| Formula | Symmetry | System | Theory | Heat of formation [eV/atom] |
|---|---|---|---|---|
| monoclinic MgZnGa2O5 | C2/m, no. 12 | NM calculation | r2SCAN+U | -2.21 |
| triclinic Rh2WO7 | P-1, no. 2 | - | r2SCAN+rVV10 | -1.46 |